trigonal Ti₃Ru₄Ni₂Al₃ (No. 156); DFT-LDA (remark: doubtful: it includes the strain energy of another functional's geometry); configurational energy relative to the ordered P3̄m1 structure containing 67% unlike pairs 4.778 meV per atom